{"compound": "ordered Hf0.5Zr0.5As0.5P0.5", "space_group": "P-3m1", "method": "DFT-PBEsol", "formation energy [eV per atom]": -1.3}
{"compound": "Y-124 (Y-124)", "system": "cobalt substitutional on copper (site 1 of 2), Co doping level: 25%", "method": "DFT-PBEsol", "density of states within about 0.4 eV of the Fermi level [states/eV per atom]": 0.335, "spin polarisation near the Fermi level [%]": -36.46}
{"compound": "CoFe2Ni2Pt3", "space_group": "Pmmm", "system": "neutral cobalt antisite on the platinum site (next to 4 Fe, 4 Ni and 4 Pt), 32 atoms per supercell", "method": "DFT (r2SCAN)", "mean outward shift of the defect site's first shell of neighbours [Å]": -0.041, "largest shift of a host atom [Å]": 0.051}
{"compound": "Ga2Ru8Ta5Zr", "space_group": "P2/m", "method": "DFT (r2SCAN)", "volume [Å³ per atom]": 15}
{"compound": "CdZnO2", "space_group": "P2", "system": "Y substituting for Zn (site 2 of 2), 1 in 6", "method": "PET-OMAD-S+D3(BJ) (machine-learned potential)", "substitution energy [eV]": -4.4}
{"compound": "Au2InPd", "space_group": "P4/mmm", "system": "neutral indium vacancy, 32 atoms per supercell", "method": "HISS", "density of states within about 0.4 eV of the Fermi level [states/eV per atom]": 0.285}
{"compound": "Ga4Mn2Y", "space_group": "I4/mmm", "system": "(101) surface, 8.0 Å thick film", "method": "PBEsol+DMFT", "largest lasting moment of a d shell in the paramagnet [μB]": 3.726, "largest instantaneous moment of a d shell [μB]": 3.842}
{"compound": "Mo6Se8Sn Chevrel phase", "system": "antimony substitutional on tin, on 1 of 4 sublattice sites", "method": "DFT (LDA)", "remark": "doubtful: it includes the strain energy of another functional's geometry", "substitution energy [eV]": 0.6}
{"compound": "Al6OsReU4", "space_group": "P-3m1", "system": "(10-10) surface, 13.6 Å thick film", "method": "DFT (r2SCAN)", "remark": "doubtful: the cells may differ in a second way, such as a distortion that only some of them made, so their differences needn't come from the stated change", "magnetic moment [μB per atom]": 0.5}
{"compound": "CCsNSe", "space_group": "Pnma", "system": "(010) surface, 12.7 Å thick film", "method": "hybrid DFT (HSE06)", "ionization energy [eV]": 5.8}
{"compound": "L10 VIr", "space_group": "P4/mmm", "system": "Ru substituting for Ir, 1 in 16", "method": "hybrid DFT (HSE06)", "remark": "doubtful: the cells may differ in a second way, such as a distortion that only some of them made, so their differences needn't come from the stated change", "density of states within about 0.4 eV of the Fermi level [states/eV per atom]": 0.544}
{"compound": "Au2Ti5V", "space_group": "P-4m2", "system": "neutral gold antisite on the vanadium site, 32 atoms per supercell", "method": "vdW-DF-C09", "density of states within about 0.4 eV of the Fermi level [states/eV per atom]": 1.047}
{"compound": "ordered HfS0.2Se1.6Te0.2", "space_group": "Cm", "system": "two-dimensional structure, 2-layer slab", "method": "vdW-DF-cx", "electron affinity [eV]": 5.1}
{"compound": "VOF2", "space_group": "Imm2", "system": "sheet, 2 layers", "method": "rev-vdW-DF2", "cleavage energy [J/m²]": 0.2}
{"compound": "Al3GaIn2Sb6", "space_group": "Pm", "system": "neutral interstitial oxygen, 24 atoms per supercell", "method": "hybrid DFT (HSE06)", "computed widest gap near the Fermi level [eV]": 1.135, "computed gap between filled and empty levels [eV]": 1.135}
{"compound": "Bi2FInO4", "space_group": "C2/m", "system": "(010) surface, 5.1 Å thick film", "method": "hybrid DFT (HSE06)", "mean distance to the nearest neighbour [Å]": 2.111, "distance between the film's outermost nuclei [Å]": 3.437, "shortest distance between two atoms [Å]": 1.954}
{"compound": "Ba3O5Pb", "space_group": "P-43m", "method": "rSCAN", "computed band gap [eV]": 1.0}
{"compound": "Be2CsI5", "space_group": "C2", "method": "DFT (r2SCAN)", "computed widest gap near the Fermi level [eV]": 4.579, "computed gap between filled and empty levels [eV]": 4.579}
{"compound": "CoNiSi", "space_group": "Pnma", "system": "magnesium substitutional on silicon, on 1 of 8 sublattice sites", "method": "HSE12", "remark": "doubtful", "net spin moment of the cell [μB]": 12.09, "largest spin moment on one atom [μB]": 1.721}
{"compound": "Ag2S3", "space_group": "Fdd2", "system": "(100) surface, 9.0 Å film", "method": "DFT-PBEsol", "surface energy [J/m²]": 0.4}
{"compound": "BiInSe3", "space_group": "Pnma", "system": "(100) surface, 4.9 Å thick film", "method": "WC", "remark": "doubtful: it includes the strain energy of another functional's geometry", "surface energy [J/m²]": 0.2}
{"compound": "YPo", "space_group": "Fm-3m", "method": "optPBE-vdW", "density of states within about 0.4 eV of the Fermi level [states/eV per atom]": 0.698}
{"compound": "BaGe7P12", "space_group": "R-3", "system": "aluminum substitutional on germanium (6-fold site), on 1 of 14 sublattice sites", "method": "DFT (r2SCAN)", "remark": "doubtful", "substitution energy [eV]": -0.7}
{"compound": "Magnéli phase O9Ti5", "system": "lanthanum substitutional on titanium (site 6 of 6), on 1 of 10 sublattice sites", "method": "hybrid DFT (HSE06)", "density of states within about 0.4 eV of the Fermi level [states/eV per atom]": 0.002, "net spin moment of the cell [μB]": 3, "largest spin moment on one atom [μB]": 0.719}
{"compound": "CuGaMnS2Se", "space_group": "P1", "method": "DFT (r2SCAN)", "remark": "not the ground state", "largest spin moment on one atom [μB]": 4.306}
{"compound": "Ga4N3As", "space_group": "Cm", "system": "(010) surface, 8.4 Å film", "method": "hybrid DFT (HSE06)", "remark": "doubtful: it includes the strain energy of another functional's geometry", "surface energy [J/m²]": 0.5}
{"compound": "ordered SnCd0.25Hg0.75Se2", "space_group": "R3m", "method": "r2SCAN+D3(BJ)", "volume [Å³ per atom]": 30}
{"compound": "AgAl7", "space_group": "P4/mmm", "system": "neutral aluminum self-interstitial, 32 atoms per supercell", "method": "DFT-PBEsol", "density of states within about 0.4 eV of the Fermi level [states/eV per atom]": 0.362}
{"compound": "Pt4Cu5Ge", "space_group": "P-1", "method": "DFT (r2SCAN)", "lattice constant a [Å]": 4.452, "lattice constant b [Å]": 5.294, "lattice constant c [Å]": 6.121, "density [g/cm³]": 14.56, "mean distance to the nearest neighbour [Å]": 2.538, "shortest distance between two atoms [Å]": 2.493}
{"compound": "S3Se3TaW2", "space_group": "Cm", "system": "two-dimensional structure, 2-layer slab", "method": "DFT (LDA)", "remark": "doubtful", "work function [eV]": 5.5}
{"compound": "As2GeTe4", "space_group": "R-3m", "system": "iodine substitutional on tellurium (6-fold site), on 1 of 16 sublattice sites", "method": "rVV10", "substitution energy [eV]": -0.4}
{"compound": "In2S3 (indium sulphide)", "space_group": "R-3c", "system": "silver substitutional on indium, on 1 of 16 sublattice sites", "method": "r2SCAN+D3(BJ)", "net spin moment of the cell [μB]": 2, "largest spin moment on one atom [μB]": 0.384}